Relaxed structures from a DFT study of the gas-phase ligand exchange RhF6 + BCl3 → RhClF5 + BCl2F

They can include metastable forms and fragments. Learned potentials proposed many of the starting structures.

The products' complex (1 B, 3 Cl, 6 F and 1 Rh atoms, quartet), relaxed in ωB97X-D3(BJ):
11
pbc="F F F"
Rh -0.727 0.116 1.102
F 1.64 -1.339 -1.047
F 0.006 -1.478 1.511
F -0.445 -0.388 -0.877
F -1.34 1.693 0.473
F -2.401 -0.633 0.978
F -1.046 0.548 2.832
Cl 0.53 -0.512 -3.363
B 0.828 -0.444 -1.613
Cl 1.371 1.071 1.263
Cl 1.584 1.367 -1.26

The reactants' complex (1 B, 3 Cl, 6 F and 1 Rh atoms, quartet), relaxed in ωB97X-D3(BJ):
11
pbc="F F F"
Rh -1.245 -0.531 -0.398
F -1.918 0.786 0.646
F -0.266 -1.78 -1.271
F -0.657 0.751 -1.613
F -1.796 -1.799 0.829
F 0.531 -0.29 0.809
F -2.742 -0.776 -1.364
Cl 1.22 2.317 0.416
B 1.672 0.525 0.774
Cl 2.765 0.239 2.119
Cl 2.435 0.556 -0.947

The reactants' complex (1 B, 3 Cl, 6 F and 1 Rh atoms, quartet), relaxed in ωB97X-D3(BJ):
11
pbc="F F F"
Rh 0.378 0.521 1.244
F 0.646 -0.44 -0.663
F 0.15 1.343 2.827
F 0.541 2.05 0.287
F -1.458 0.544 0.914
F 0.232 -1.154 1.901
F 2.206 0.48 1.505
Cl -1.376 0.632 -2.132
B -0.373 -0.853 -1.545
Cl -1.264 -2.272 -1.039
Cl 0.317 -0.852 -3.3
